Cd5Hg2Te7 [R3m, #160] by PET-OMat-S (machine-learned potential) → volume 36.6 Å³ per atom
Sr2Pt6Sn [C2/m, #12] by DFT-r2SCAN → volume 20.0 Å³ per atom
K3AlF6 [I4/m, #87], constrained to the Rb3AlF6 lattice by DFT-HSE06 → mean distance to the nearest neighbour 2.128 Å, mean distance from the K site to its first shell of neighbours 2.928 Å
Sr4TaSbN2O6 [Amm2, #38] by DFT-HSE06 → formation energy -2.27 eV per atom
nitronium nitrate (N2O5) by r²SCAN+D4 → computed band gap 1.45 eV
CSe2 [P42/mnm, #136] by HSE06+D3 → lattice constant a 5.822 Å, lattice constant c 6.318 Å, density 2.636 g/cm³, mean distance to the nearest neighbour 1.686 Å, shortest distance from C to its first shell of neighbours 1.686 Å, longest distance from C to its first shell of neighbours 1.686 Å
Cd2Mg6S5Te3 [P3m1, #156], under biaxial strain of -1% in the (0001) plane by DFT-r2SCAN → volume 26.7 Å³ per atom
ZrSnMoO6 [Cm, #8] by DFT-PBEsol → volume 11.2 Å³ per atom
Ba2SrO3 [C2/m, #12], ordered, space group C2 by DFT-HSE06 → volume 19.8 Å³ per atom
ScInGaAlS6 [R3] by DFT-PBEsol → bulk modulus 69 GPa
V5Pd2 [I4/mmm, #139] by PET-OMat-S (machine-learned potential) → shear modulus (Hill average) 37.44 GPa, Young's modulus (Hill average) 104.7 GPa, elastic constant C11 224.7 GPa, elastic constant C12 146.7 GPa, elastic constant C13 144.9 GPa, elastic constant C33 216.0 GPa
Ta5W3 [P4/mmm, #123] by DFT (LDA) → computed band gap 0.00 eV
Ga2SiGeO6 [P31m, #157], external pressure of 3 GPa by HSE06+BSE → refractive index at 589 nm with excitons 1.943
β-PtZr by DFT-PBEsol → formation energy -0.92 eV per atom; vs measured: PtZr (Cmcm): formation enthalpy = -190 kJ/mol
Na2SnF6 [P-31m, #162] by DFT (LDA) → computed band gap 5.04 eV
Be2F3I [Cm, #8], [010] axis strained uniaxially by +1% by HSE06+D3 → lattice constant a 11.60 Å, lattice constant b 4.675 Å, lattice constant c 4.769 Å, density 2.758 g/cm³, mean distance to the nearest neighbour 1.705 Å, shortest distance from Be to its first shell of neighbours 1.551 Å
CuZr [Pm-3m], +4.5% uniaxial strain along [111], other dimensions held by MACE-MPA-0 (machine-learned potential) → energy relative to the unstrained cell 17.62 meV/atom, uniaxial stress, positive in tension 6.674 GPa
ScTi2As [Cmcm], on the lattice of ScZr2As by r²SCAN+D3(BJ) → density of states within about 0.2 eV of the Fermi level 1.209 states/eV per atom
IrSn4 [Ccce], -2% uniaxial strain along [001] by DFT-r2SCAN (remark: doubtful) → density of states within about 0.2 eV of the Fermi level 0.350 states/eV per atom, energy relative to the unstrained cell 3.589 meV/atom
RuSn4 [P3121, #152] by DFT-HSE06 → computed band gap 0.00 eV
InGa2Al3P6 [P3m1, #156] by SOGGA11-X → computed band gap 3.79 eV
Hf5MoRu4 [P4/mmm, #123] by DFT-PBEsol → volume 16.8 Å³ per atom
Pb4CdTe5 [C2/m, #12], external pressure of 4.5 GPa by DFT-HSE06 → computed band gap 0.50 eV
Fe6PbSi [R-3m, #166] by DFT-PBEsol → formation energy 0.04 eV per atom
Mo2Pd3Au3 [Pmmn, #59] by SOGGA11 → magnetic moment 0.00 μB per atom
Au6CuAl2 [C2/m, #12], +3.6% biaxial (001) strain at constant perpendicular cell length by EAM (force field) → energy relative to the unstrained cell 32.66 meV/atom, mean in-plane stress, positive in tension 8.110 GPa
VFe2Pt2 [C2/m, #12], uniaxial [010] strain of +2%, laterally clamped by DFT-r2SCAN (remark: doubtful) → density of states within about 0.2 eV of the Fermi level 0.668 states/eV per atom, spin polarisation near the Fermi level -23.79 %, largest spin moment on one atom 3.040 μB
zinc-blende InSb [F-43m], +0.8% biaxial strain in the (110) plane by DFT (LDA) → energy relative to the unstrained cell 1.047 meV/atom, mean in-plane stress, positive in tension 0.685 GPa
Hf2CrMn [Fm-3m, #225] by DFT-PBEsol → density of states within about 0.2 eV of the Fermi level 1.139 states/eV per atom, mean Fermi velocity 3.399 10⁵ m/s, spin polarisation near the Fermi level -68.64 %, shear modulus (Hill average) 63.43 GPa, Young's modulus (Hill average) 167.2 GPa, elastic constant C11 259.1 GPa
Zr4RuRh [P4/mmm, #123] by DFT-r2SCAN → volume 19.1 Å³ per atom
La3Rh2NiSn3 [P-62m] by DFT-HSE06 → lowest optical phonon at the zone centre (negative if imaginary) 79.79 cm⁻¹
Zr2Ni3 [Cmce, #64] by DFT-HSE06 (remark: without LO-TO splitting) → highest zone-center phonon 349 cm⁻¹